| compound | space group | method | result |
|---|---|---|---|
| (100)-oriented Pt4Rh surface | I4/m | r²SCAN | WF 5.15 eV |
| CoTh | Pm-3m | r²SCAN | density 11.05 g/cm3; E_compound − E_competing phases 135 meV/atom; atomization energy per atom 5.37 eV/atom; density of states at the Fermi energy 0.63 per eV per atom |
| (010)-oriented C40Si39Ti surface | Pm | RPBE | RPBE ΔE_ads(*C) 2.16 eV |
| LiPd2Ti | Fm-3m | r²SCAN | atomic volume 14.4 Å^3/atom |